According to rev-vdW-DF2, an ordered monolayer of the carboxylic acid C11H5F17O2 (R-COOH → RCOO* + ½ H2, R = 1H,1H,2H,2H-perfluorodecyl) on pristine Pt(111) (2.5 molecules per square nanometre, with 1 in the computational cell) (remark: this kind of calculation missed its lab check; such tilts were far too large) has an inclination of the molecular tails to the surface normal of 52 deg.

At the rev-vdW-DF2 level, an ordered monolayer of the sulfonic acid C8H18O3S (R-SO3H → RSO3* + ½ H2, R = octyl) on pristine Rh(111) (3.22 molecules per square nanometre, with 1 in the computational cell) (remark: this kind of calculation missed its lab check; such tilts were far too large) shows an inclination of the molecular tails to the surface normal of 52 deg.